Simulation summary

With r2SCAN+rVV10, we obtain for a surface W atom (bonded to H and 10 W; level with the adsorbate-free surface's top heavy atom; one of 7 alike) beside the adsorbed product of the step SiH2* → SiH* + H* (earlier: SiH4 dissociates at its bond to H, then the fragment gives H to the face) on clean (110) surface of tungsten (coverage = 0.88/nm2) (remark: the product may have lower forms) a W–H bond length of 2.05 Å, a min. W-W bond distance of 2.68 Å and a largest bonded W–W distance of 3.16 Å.